Calculated properties

At the r2SCAN level, GaN (gallium nitride) (P4_2/mnm, #136) shows a magnetic moment of 0.00 μB/atom.